Simulation summary

Eu1 F1 Mo1 O4 [P2₁/c, monoclinic]; r2SCAN and HSE06; ion-clamped dielectric constant 3.42; ionic part of the relative permittivity 7.05; refr. index 1.85; double refraction 0.050; normal-incidence reflectance below the band gap 0.089; optical polarizability 10.9 Å³ per formula unit
Cu1 N1 Sr1 [Pnma, orthorhombic]; DFT-r2SCAN; ion-clamped dielectric constant 9.00; ionic part of the relative permittivity 6.64; refr. index 3.00; double refraction 0.321; normal-incidence reflectance below the band gap 0.250; optical polarizability 9.25 Å³ per formula unit
Br5 K2 U1 [Pnma, orthorhombic]; r2SCAN+U and PBEsol+U; ion-clamped dielectric constant 3.49; ionic part of the relative permittivity 4.15; refr. index 1.87; double refraction 0.051; normal-incidence reflectance below the band gap 0.092; optical polarizability 28.5 Å³ per formula unit
Ag2 Se4 W1 [I4̄2m, tetragonal]; r2SCAN and r2SCAN+rVV10; ion-clamped dielectric constant 6.93; ionic part of the relative permittivity 0.46; refr. index 2.63; double refraction 0.159; normal-incidence reflectance below the band gap 0.202; optical polarizability 29.5 Å³ per formula unit
Mg1 Na1 O7 P2 Rb1 [Cmc2₁, orthorhombic]; DFT-HSE06; ion-clamped dielectric constant 2.14; refr. index 1.46; double refraction 0.018; normal-incidence reflectance below the band gap 0.035; optical polarizability 12.2 Å³ per formula unit
Be1 Cr1 La3 S7 [P6₃, hexagonal]; r2SCAN and HSE06; ion-clamped dielectric constant 6.34; ionic part of the relative permittivity 9.86; refr. index 2.52; double refraction 0.060; normal-incidence reflectance below the band gap 0.186; optical polarizability 41.0 Å³ per formula unit
nickel aluminum oxide [P4₁22, tetragonal]; DFT-HSE06; ion-clamped dielectric constant 3.35; refr. index 1.83; double refraction 0.000; normal-incidence reflectance below the band gap 0.086; optical polarizability 6.81 Å³ per formula unit [experiment: NiAl2O4 (Fd-3m): refractive index = 1.875 (at 589 nm)]
stannite Cu₂MnGeSe₄; DFT-HSE06; ion-clamped dielectric constant 7.98; refr. index 2.83; double refraction 0.130; normal-incidence reflectance below the band gap 0.228; optical polarizability 29.8 Å³ per formula unit